First-principles data

GeS2 (amorphous), reaction Ge-S + NH3 → Ge-NH2 + H-S of one molecule with one Ge-S bond, at one Ge–S–Ge linkage of 89°, 2.42 Å breaking bond selected for a low-energy final state, target Ge bonded to 2 S, leaving S to 2 Ge by r2SCAN+rVV10 (remark: a learned potential made the glass; includes a lasting rearrangement of the glass) => ZPVE contribution to the reactant-complex energy (w.r.t. the infinitely separated molecule and glass) 0.13 eV
amorphous Si36O75H6 cell representing SiO2 with one OH per six silicon atoms, reaction Si-O + HBr → Si-Br + H-O of one molecule with one Si-O bond, at one Si–O–Si linkage of 141°, 1.61 Å breaking bond selected for a low-energy final state, target Si bonded to 4 O, leaving O to 2 Si by r2SCAN+rVV10 (remark: the glass is a bond-switching model) => ZPVE contribution to the reactant-complex energy (w.r.t. the infinitely separated molecule and glass) 0.05 eV, zero-point energy correction to the reaction energy (relative to the free gas and the empty glass) 0.14 eV
BPSG oxide with atomic ratios B/Si = 3/14 and P/Si = 2/14 (simulation cell Si28B6P4O75), reaction Si-O + CH3OH → Si-OCH3 + H-O of one molecule with one Si-O bond, single reaction site chosen for low E_product, 1.64 Å bond, first shell of attacked Si: 4 O, of leaving O: 1 P and 1 Si, θ(Si–O–P) = 137° by r2SCAN+rVV10 (remark: the glass is a bond-switching model) => ZPVE contribution to the reactant-complex energy (w.r.t. the infinitely separated molecule and glass) 0.05 eV, ZPE correction to the TS energy (relative to the gas-phase molecule and the empty glass) 0.02 eV, zero-point energy correction to the reaction energy (relative to the free gas and the empty glass) 0.06 eV